Q: What does SOGGA give for Ca3N2 [P-3m1, no. 164] (+2.4% biaxial strain parallel to (10-10), zero out-of-plane strain)?
A: The min. optical phonon freq. at Γ (imag. as negative) is 104.3 cm-1.

In experiments on Ta2O5 (phase not stated), the thermal conductivity is 0.12 W/(m K) (cross-plane, 0.5-2.0 um sputtered film on silicon).
Task: estimate the PBEsol result for Ta2O5 [Pmmn, no. 59].
Answer: min. optical phonon freq. at Γ (imag. as negative) 23.20 cm-1, average lattice thermal conductivity at 300 K 11.95 W m⁻¹ K⁻¹ and mean κ_lat of the monoisotopic crystal at T = 300 K 11.96 W m⁻¹ K⁻¹

Q: What does r2SCAN give for TaCoGe [P4/nmm, no. 129]?
A: The min. optical phonon freq. at Γ (imag. as negative) is 91.98 cm-1.

Task: estimate the r2SCAN+rVV10 result for AlBN2 [Pm, no. 6] (5 GPa).
Answer: min. optical phonon freq. at Γ (imag. as negative) 293.6 cm-1, average lattice thermal conductivity at 300 K 83.03 W m⁻¹ K⁻¹ and mean κ_lat of the monoisotopic crystal at T = 300 K 84.07 W m⁻¹ K⁻¹

Q: What does r2SCAN give for paramontroseite VO2 [Pnma] (+2.4% biaxial strain in the (010) plane)?
A: The min. optical phonon freq. at Γ (imag. as negative) is 58.30 cm-1.

Q: What does PBEsol give for Ba2CuO2F [R-3m, no. 166] ((0001)-plane biaxial strain: -1%)?
A: The min. optical phonon freq. at Γ (imag. as negative) is 44.19 cm-1, the average electronic part of the relative permittivity is 3.760, the isotropically averaged refractive index n(λ → ∞) is 1.939 and the birefringence n_∥ − n_⊥ relative to the optic axis is -0.142.

Task: estimate the PET-OMAD-S (machine-learned potential) result for AgCuPS4 [I-4, no. 82] (-4.5% biaxial strain parallel to (001), zero out-of-plane strain).
Answer: min. optical phonon freq. at Γ (imag. as negative) 59.08 cm-1

Q: What does PBEsol give for IrAuIn2 [Pmmm]?
A: The min. optical phonon freq. at Γ (imag. as negative) is 35.96 cm-1.